DFT results

V2MoAu (P4/nmm)
functional: r2SCAN+SOC
remark: doubtful: it includes the strain energy of another functional's geometry
formation energy: -0.11 eV atom⁻¹

AgCu$_2$Ni (No. 160)
functional: DFT-PBEsol
formation energy: 0.14 eV atom⁻¹

MgZnGe3O8 (Cm)
functional: DFT (LDA)
remark: doubtful: it includes the strain energy of another functional's geometry
formation energy: -2.16 eV atom⁻¹

AgAsLi$_2$S$_4$ (No. 121)
functional: DFT-r2SCAN
formation energy: -0.71 eV atom⁻¹